Within r2SCAN, orthorhombic InScY2N4 [Pmmm, #47] is found to have a volume of 13 Å³ per atom. Within r2SCAN, cubic YPS [Fd-3m, #227] (uniaxially strained by +0.5% along [110]) (remark: doubtful) is found to have a mean electron mass of 1.32 electron masses.